Computed values

one Ru atom on free-standing graphene with a divacancy whose 4 rim atoms are replaced by O, where it lands by r2SCAN+rVV10 (remark: this method missed its lab check) -> vertical distance from the sheet midplane 0.40 Å
one Ag atom on free-standing graphene with a 555-777 divacancy, at the highest point of the minimum-energy path through the sheet by r2SCAN+rVV10 -> vertical distance from the sheet midplane 0.29 Å, Bader charge on the Ag atom 0.65 e, shortest Ag-C distance 1.96 Å, distortion energy of the sheet 9.59 eV
lone bismuth atom on a free-standing one-layer 1T-ZrS₂ membrane with two S vacancies, one in each face and as near each other as possible, at the highest point of the minimum-energy path through the sheet by r2SCAN+rVV10 -> vertical distance from the sheet midplane 0.00 Å, Bader charge on the Bi atom -0.33 e, shortest Bi-Zr distance 2.73 Å, distortion energy of the sheet 1.40 eV
one Mo atom on free-standing 1H-MoS₂ single layer with one column of S (upper and lower) substituted by O, at the highest point of the minimum-energy path through the sheet by r2SCAN+rVV10 -> vertical distance from the sheet midplane 0.12 Å, Bader charge on the Mo atom 1.16 e, Hirshfeld magnetic moment of Mo 0.00 Bohr magnetons, N↑ − N↓ 0 Bohr magnetons, shortest Mo-O distance 2.01 Å, d_min(Mo-Mo) 2.19 Å
lone copper atom on a free-standing one-layer 1T-SnS₂ membrane with two S vacancies, one in each face and as near each other as possible, at the highest point of the minimum-energy path through the sheet by r2SCAN+rVV10 -> vertical distance from the sheet midplane 1.81 Å, Bader charge on the Cu atom 0.35 e, Hirshfeld magnetic moment of Cu 0.18 Bohr magnetons, N↑ − N↓ 1 Bohr magnetons, shortest Cu-S distance 2.23 Å, shortest Cu-Sn distance 2.48 Å
one Cu atom on a free-standing trigonal-prismatic (1H) MoSe₂ monolayer with two adjacent Se top-bottom pairs missing, where the atom settles on the sheet by r2SCAN+rVV10 (remark: this method missed its lab check) -> vertical distance from the sheet midplane 1.41 Å
one Co atom on free-standing pristine monolayer InSe, at the transition state for passing through by r2SCAN+rVV10 -> vertical distance from the sheet midplane 1.72 Å, Bader charge on the Co atom 0.21 e, Hirshfeld magnetic moment of Co 1.36 Bohr magnetons, N↑ − N↓ 1 Bohr magnetons, shortest Co-In distance 2.41 Å, shortest Co-Se distance 2.46 Å
one Pt atom on free-standing monolayer 1H-WSe2 with two Se vacancies, one in each face and as close as they can be, at the transition state for passing through by r2SCAN+rVV10 (remark: the saddle is unconfirmed) -> vertical distance from the sheet midplane 0.95 Å, Bader charge on the Pt atom -0.87 e, Hirshfeld magnetic moment of Pt 0.26 Bohr magnetons, N↑ − N↓ 2 Bohr magnetons, shortest Pt-W distance 2.41 Å, distortion energy of the sheet 3.71 eV
one Ni atom on defect-free freestanding single-layer 1H-NbS₂, at the highest point of the minimum-energy path through the sheet by rev-vdW-DF2 -> vertical distance from the sheet midplane 0.21 Å, Bader charge on the Ni atom 0.11 e, Hirshfeld magnetic moment of Ni 0.00 Bohr magnetons, N↑ − N↓ 0 Bohr magnetons, shortest Ni-S distance 2.16 Å, shortest Ni-Nb distance 2.46 Å
one Sb atom on free-standing monolayer h-BN with a four-atom hole (one N and its three neighbours), at the transition state for passing through by r2SCAN+rVV10 (remark: the top is a crossing of two electronic states) -> vertical distance from the sheet midplane 0.26 Å, Bader charge on the Sb atom 1.74 e, Hirshfeld magnetic moment of Sb 0.12 Bohr magnetons, N↑ − N↓ 3 Bohr magnetons, shortest Sb-N distance 1.98 Å, distortion energy of the sheet 0.95 eV
one Re atom on defect-free freestanding single-layer 1H-WS₂, where the atom settles on the sheet by r2SCAN+rVV10 (remark: this method missed its lab check) -> vertical distance from the sheet midplane 2.81 Å
single Pb atom on free-standing graphene with a C monovacancy whose 3 edge atoms are substituted by N, where the atom settles on the sheet by r2SCAN+rVV10 (remark: this method missed its lab check) -> vertical distance from the sheet midplane 1.76 Å
one Pd atom on free-standing graphene with a 555-777 divacancy, at the highest point of the minimum-energy path through the sheet by r2SCAN+rVV10 -> vertical distance from the sheet midplane 0.08 Å, Bader charge on the Pd atom 0.56 e, Hirshfeld magnetic moment of Pd 0.00 Bohr magnetons, N↑ − N↓ 0 Bohr magnetons, shortest Pd-C distance 1.94 Å, distortion energy of the sheet 9.38 eV
lone tin atom on a free-standing one-layer 1T-HfS₂ membrane with two S vacancies, one in each face and as near each other as possible, where the atom settles on the sheet by r2SCAN+rVV10 (remark: this method missed its lab check) -> vertical distance from the sheet midplane 2.19 Å
Nb on pristine free-standing 1L h-BN (single atom), at the highest point of the minimum-energy path through the sheet by r2SCAN+rVV10 -> vertical distance from the sheet midplane 0.73 Å, Bader charge on the Nb atom 1.60 e, Hirshfeld magnetic moment of Nb 1.00 Bohr magnetons, N↑ − N↓ 1 Bohr magnetons, shortest Nb-N distance 1.97 Å, shortest Nb-B distance 2.22 Å
single Sr atom on free-standing ML 1H-MoS₂ with one empty S column, where the atom settles on the sheet by r2SCAN+rVV10 (remark: this method missed its lab check) -> vertical distance from the sheet midplane 2.81 Å
single Mn adatom on freestanding graphene with a trivacancy (V3), where the atom settles on the sheet by r2SCAN+rVV10 (remark: this method missed its lab check) -> vertical distance from the sheet midplane 0.02 Å
one Na atom on free-standing monolayer h-BN with a four-atom hole (one N and its three neighbours), where it lands by r2SCAN+rVV10 (remark: this method missed its lab check) -> vertical distance from the sheet midplane 0.60 Å
single Cs atom on unsupported monolayer hexagonal BN with a six-atom ring hole passivated by 6 H, one per rim atom, at the highest point of the minimum-energy path through the sheet by r2SCAN+rVV10 -> vertical distance from the sheet midplane 0.12 Å, Bader charge on the Cs atom 0.75 e, Hirshfeld magnetic moment of Cs 0.17 Bohr magnetons, N↑ − N↓ 1 Bohr magnetons, shortest Cs-H distance 2.50 Å, shortest Cs-B distance 2.94 Å
Ti adatom (single atom) on defect-free freestanding graphene, at the highest point of the minimum-energy path through the sheet by r2SCAN+rVV10 -> vertical distance from the sheet midplane 0.43 Å, Bader charge on the Ti atom 1.77 e, shortest Ti-C distance 1.93 Å, distortion energy of the sheet 13.18 eV
one Au atom on a free-standing trigonal-prismatic (1H) MoS₂ monolayer with two adjacent S top-bottom pairs missing, at the highest point of the minimum-energy path through the sheet by r2SCAN+rVV10 -> vertical distance from the sheet midplane 0.00 Å, Bader charge on the Au atom -0.74 e, Hirshfeld magnetic moment of Au 0.08 Bohr magnetons, N↑ − N↓ 1 Bohr magnetons, shortest Au-Mo distance 2.42 Å, distortion energy of the sheet 3.51 eV
one N atom on free-standing pristine monolayer h-BN, where it lands by r2SCAN+rVV10 -> distance d from the membrane midplane 1.49 Å, N Bader charge -0.65 e, magnetic moment in the PAW sphere of N 0.66 μB, minimum interatomic distance d_min between guest nitrogen and the sheet's boron 1.51 Å, shortest distance from the guest N to the sheet's N 1.53 Å, maximum displacement of the membrane atoms 0.58 Å
one He atom on free-standing monolayer h-BN with a four-atom hole (one N and its three neighbours) whose 6 rim atoms each carry one H, TS geometry for crossing the membrane by r2SCAN+rVV10 -> distance d from the membrane midplane 0.00 Å, lateral distance from the defect center 0.10 Å, He Bader charge -0.02 e, minimum interatomic distance d_min between guest helium and the sheet's hydrogen 1.88 Å, minimum interatomic distance d_min between guest helium and the sheet's nitrogen 2.61 Å, aperture widening (avg. in-plane shift of nearest atoms away from guest) 0.03 Å
single Al atom adsorbed on a free-standing 1H-MoS₂ monolayer containing one substitutional Nb at one Mo site, where the atom settles on the sheet by r2SCAN+rVV10 (remark: this method missed its lab check) -> vertical distance from the sheet midplane 3.28 Å
one Pt atom on free-standing monolayer h-BN with an isolated B vacancy, rim-substituted by 3 O atoms, at the highest point of the minimum-energy path through the sheet by r2SCAN+rVV10 -> vertical distance from the sheet midplane 1.14 Å, Bader charge on the Pt atom -0.04 e, Hirshfeld magnetic moment of Pt 0.00 Bohr magnetons, N↑ − N↓ 0 Bohr magnetons, shortest Pt-B distance 1.94 Å, shortest Pt-O distance 1.99 Å
single Re atom on freestanding monolayer h-BN with a tetravacancy (one B and its three nearest neighbours missing), at the highest point of the minimum-energy path through the sheet by r2SCAN+rVV10 (remark: the path didn't fully converge) -> vertical distance from the sheet midplane 0.02 Å, Bader charge on the Re atom 0.37 e, Hirshfeld magnetic moment of Re 2.75 Bohr magnetons, N↑ − N↓ 3 Bohr magnetons, shortest Re-B distance 2.41 Å, distortion energy of the sheet 4.21 eV
single Ca atom on free-standing graphene with an N-doped divacancy (4 rim C atoms replaced by N), at the highest point of the minimum-energy path through the sheet by r2SCAN+rVV10 -> vertical distance from the sheet midplane 0.00 Å, Bader charge on the Ca atom 1.55 e, Hirshfeld magnetic moment of Ca 0.00 Bohr magnetons, N↑ − N↓ 0 Bohr magnetons, shortest Ca-N distance 2.14 Å, shortest Ca-C distance 2.68 Å
one Au adatom on Stone-Wales-defective free-standing graphene, at the highest point of the minimum-energy path through the sheet by r2SCAN+rVV10 (remark: the atom heals the defect) -> vertical distance from the sheet midplane 2.09 Å, Bader charge on the Au atom 0.18 e, Hirshfeld magnetic moment of Au 0.02 Bohr magnetons, N↑ − N↓ 1 Bohr magnetons, shortest Au-C distance 2.04 Å, distortion energy of the sheet 7.08 eV
single Y atom on free-standing graphene with a C monovacancy whose 3 edge atoms are substituted by N, where the atom settles on the sheet by r2SCAN+rVV10 (remark: this method missed its lab check) -> vertical distance from the sheet midplane 1.67 Å
one Pb atom on a free-standing trigonal-prismatic (1H) WS₂ monolayer with two adjacent S top-bottom pairs missing, where the atom settles on the sheet by r2SCAN+rVV10 (remark: this method missed its lab check) -> vertical distance from the sheet midplane 2.50 Å
one Fe atom on free-standing pristine monolayer 1H-WSe2, at the transition state for passing through by r2SCAN+rVV10 (remark: the saddle is unconfirmed) -> vertical distance from the sheet midplane 2.93 Å, Bader charge on the Fe atom 0.47 e, Hirshfeld magnetic moment of Fe 3.34 Bohr magnetons, N↑ − N↓ 4 Bohr magnetons, shortest Fe-Se distance 2.24 Å, distortion energy of the sheet 0.29 eV
single Bi atom on freestanding monolayer h-BN with a tetravacancy (one B and its three nearest neighbours missing), where the atom settles on the sheet by r2SCAN+rVV10 (remark: this method missed its lab check) -> vertical distance from the sheet midplane 1.94 Å